First-principles data

[r2SCAN+rVV10] ordered SrSe0.75S0.25 [#123] (remark: without LO-TO splitting): ω_max(Γ) = 228 cm-1
[HSE06 + spin-orbit coupling] SnMgCu2Te4 [#121], mobile holes (h⁺): thermopower S with 1e+18 carriers/cm³ at room temperature = 448 μV/K, thermopower S with 1e+19 carriers/cm³ at room temperature = 254 μV/K, thermopower S with 1e+20 carriers/cm³ at room temperature = 94 μV/K, thermopower S with 1e+21 carriers/cm³ at room temperature = 28 μV/K